Computed values

Formula & Symmetry & Method & Remark & Density of states within about 0.2 eV of the Fermi energy [states/eV per atom] \\
\hline
YGa6 & Pm-3m & DFT (r2SCAN) & doubtful & 0.569 \\